1. OH-terminated amorphous Al₂O₃ (7.2 OH nm⁻²), reaction O-[C3H9Si]* + GaCl3 → O-GaCl2* + [C3H9Si]Cl at a full inhibitor layer of (dimethylamino)trimethylsilane (bound by SiMe3(NMe2) + H* → SiC3H9* + C2H7N; 2.7 per nm²), 10 Pa gas pressure, 1.11 nm² cell: transition-state theory on optB88-vdW//r²SCAN+rVV10 (remark: not checked against measurements; one patch of a glass that a learned potential made; the slab has a lower form; with estimated vibrations) log10 of the net rate per site in s⁻¹, ignoring competing reactions (150 °C) -5.1, log10 of the net rate per site in s⁻¹, ignoring competing reactions (250 °C) -3.0, log10 of the net rate per site in s⁻¹, ignoring competing reactions (350 °C) -2.6
2. the gas-phase reaction BCl2(Me-amd) → BCl(Me-amd) + Cl, Me-amd: N,N'-dimethylacetamidinato: PBE0-D3(BJ) (remark: not checked against measurements) bond dissociation enthalpy at 298 K 425.6 kJ/mol, reaction entropy at 298 K and 1 bar 138 J/(mol K)
3. bare W(110) vs. monoclinic ZrO₂(1̄11) hydroxylated to 4.5 nm⁻² bridging OH, initial uptake of tetrakis(dimethylamido)hafnium after the inhibitor 3-hexyne (100 Pa; a full layer wherever it stays), partial pressure of the precursor: 10 Pa: transition-state theory on optB88-vdW//r²SCAN+rVV10 (no better than guessing on published processes) (remark: r2SCAN+rVV10 missed its lab check on sticking probabilities; first steps on ideal surfaces, not a film's selectivity; this approach missed its lab check on selectivity; uptake on W(110) is rough; uptake on ZrO2 is rough) log10 of the uptake rate on W(110) over that on ZrO2 (150 °C) -20.1, log10 of the uptake rate on W(110) over that on ZrO2 (250 °C) -18.3, log10 of the uptake rate on W(110) over that on ZrO2 (350 °C) -17.1
4. La-doped zinc-blende Al₀.₆₇Sc₀.₃₃N (2.08% of cations replaced), fully relaxed, single Al₃₁Sc₁₆LaN₄₈ SQS: HSE06 on r²SCAN+rVV10 geometries (remark: not checked against measurements) energy relative to the wurtzite phase 116.9 meV per formula unit
5. Si(100)-(2×1), with one OH and one H on each dimer, and every OH on the same side of the row, surface Si atom (bonded to H and 2 Si, and to C of the adsorbate; 1.4 Å below the adsorbate-free surface's top heavy atom) beside reacted MeCHO (inserted into a surface Si-Si bond), coverage 0.85 per nm²: r²SCAN on r²SCAN+rVV10 geometries (remark: other products may be lower) Bader charge of Si (ground state) 1.27 e, Bader charge of Si (with the core hole, counting its charge) -0.03 e
6. sinoite (N₂OSi₂), P replacing Si (PSi), charge 0, spin 1/2, about C1 symmetry, nucleus: Si with 1 O at 1.62 Å and 3 N at 1.71 to 1.73 Å, 3.02 Å from the atom with the most spin: HSE06 hybrid DFT (remark: this charge is never the stable one; the isotropic part lacks core polarization) principal ²⁹Si hyperfine value (smallest in size) -27.5 MHz, principal ²⁹Si hyperfine value (middle in size) -27.8 MHz, principal ²⁹Si hyperfine value (largest in size) -33.7 MHz
7. gas-phase dissociative electron attachment e⁻ + MePO3H2 → CH3P(O)OH + OH⁻, parent molecule: methylphosphonic acid: B2GP-PLYP-D3(BJ)//ωB97X-D3(BJ) (remark: not checked against measurements) thermochemical threshold energy at 0 K 3.30 eV
8. gas-phase reaction InMe2(dmp) → InMe2 + dmp, dmp: 3-dimethylaminopropyl: a collision-limit estimate on CCSD(T)//PBE0-D3(BJ) (remark: not checked against measurements) log10 of an upper bound on the high-pressure rate constant in s⁻¹ (200 °C) -14.9, log10 of an upper bound on the high-pressure rate constant in s⁻¹ (300 °C) -8.6, log10 of an upper bound on the high-pressure rate constant in s⁻¹ (400 °C) -4.2
9. bare Ru(0001) slab, tetrakis(dimethylamido)hafnium adsorbed on a full inhibitor layer of benzaldehyde (bound by benzaldehyde → C7H5O* + ½ H2; 2.5 per nm²), less one molecule per cell,, 1.57 nm² surface unit cell: transition-state theory on optB88-vdW//r²SCAN+rVV10 (remark: not checked against measurements; the inhibitors move aside, over an unknown barrier; with estimated vibrations) log10 of the rate constant of molecular desorption in s⁻¹ (150 °C) 10.4, log10 of the rate constant of molecular desorption in s⁻¹ (250 °C) 13.0
10. α-cristobalite SiO₂(101) with a single-silanol density of 4.9 nm⁻², band of the rock of CH2 bonded to C and Si (mixed with the rock of CH3 bonded to C; rock of CH2 bonded to two C; one mode per cell) at the reacting site after the step O-H* + Si(nPr)Cl3 → O-Si(nPr)Cl2* + HCl, 1.6 nm² supercell: GGA-PBEsol (remark: such values missed their lab check in r2SCAN+rVV10; the product may have lower forms) harmonic wavenumber 783 cm-1
11. bare C54-TiSi2(001), reaction HfCp2Me2 → C12H15Hf* + H* (by C-H scission; HfCp2Me2 = bis(cyclopentadienyl)dimethylhafnium), 1.57 nm² cell, gas at 10 Pa: transition-state theory on rev-vdW-DF2//r²SCAN+rVV10 (remark: this method missed its lab check on sticking probabilities; a lower, reacted state exists; assumes that the H is carried off; its electronic state is in doubt; other bonds change too; the slab has a lower form) log10 of the net rate per site in s⁻¹, ignoring competing reactions (150 °C) 4.1, log10 of the net rate per site in s⁻¹, ignoring competing reactions (250 °C) 4.1, log10 of the net rate per site in s⁻¹, ignoring competing reactions (350 °C) 4.0, log10 of the net rate per site in s⁻¹, ignoring competing reactions (450 °C) 3.9
12. gas-phase reaction e + IrOCl₂ → IrCl₂ + O⁺ + 2e: ωB97M-V//ωB97X-D3(BJ) (remark: not checked against measurements) thermochemical threshold energy at 0 K 17.78 eV